compound & case & functional & remark & number of mobile holes per impurity atom \\
\hline
2H-WS2 (P63/mmc) with As on 6.25% of the S sites (2.3×10²¹ cm⁻³) & bulk layered crystal, periodic array of neutral dopants, at the undoped r2SCAN+rVV10 lattice, no spin-orbit coupling & r²SCAN on r²SCAN+rVV10 geometries & not checked against measurements & 1 \\
GaAs:Mg (F-43m, N_Mg = 6.9×10²⁰ cm⁻³, 3.12% of Ga sites) & periodic array of neutral dopants, at the undoped r2SCAN lattice, no spin-orbit coupling & TASK on r²SCAN geometries & not checked against measurements & 1 \\
GaAs:Be (F-43m, N_Be = 3.4×10²⁰ cm⁻³, 1.56% of Ga sites) & periodic array of neutral dopants, at the undoped r2SCAN lattice, no spin-orbit coupling & LAK on r²SCAN geometries & not checked against measurements & 1 \\
zinc-blende SiC (3C, F-43m) with 6.25% In substitution on the Si sublattice (3.0×10²¹ dopants/cm³) & periodic array of neutral dopants, at the undoped r2SCAN lattice, no spin-orbit coupling & DFT-r2SCAN & not checked against measurements; one dopant per cell can't show mixed charge states & 1 \\
InAs:Cd (F-43m, N_Cd = 6.6×10²⁰ cm⁻³, 3.7% of In sites) & periodic array of neutral dopants, at the undoped r2SCAN+rVV10 lattice, no spin-orbit coupling & DFT-r2SCAN & not checked against measurements & 1 \\
phosphorus-doped 2H-WSe2 (P63/mmc) at a doping level of 5.0×10²⁰ atoms/cm³ (1.56% Se-site substitution) & bulk layered crystal, periodic array of neutral dopants, at the undoped r2SCAN+rVV10 lattice, no spin-orbit coupling & r²SCAN on r²SCAN+rVV10 geometries & not checked against measurements & 1 \\
zinc-blende SiC (3C, F-43m) with 6.25% Al substitution on the Si sublattice (3.0×10²¹ dopants/cm³) & periodic array of neutral dopants, at the undoped r2SCAN lattice, no spin-orbit coupling & LAK on r²SCAN geometries & not checked against measurements & 1 \\
crystalline InP (F-43m) containing 6.25 Be_In impurities per hundred In sites (1.2×10²¹ cm⁻³) & periodic array of neutral dopants, at the undoped r2SCAN+rVV10 lattice, no spin-orbit coupling & LAK on r²SCAN geometries & not checked against measurements & 1 \\